DFT results

[r2SCAN+rVV10] MoTe₂ (2H polytype, P63/mmc) containing 5.4×10²⁰ Se atoms per cm³ on 2.08% of its Te lattice sites, bulk layered crystal, periodic neutral dopants, undoped r2SCAN+rVV10 lattice, site symmetry 3m (remark: not checked against measurements): ⟨d_NN⟩ around Se = 2.547 angstrom, displacement of the Se atom from its ideal lattice site = 0.22 angstrom, mean undoped-host bond length at the substitution site = 2.722 angstrom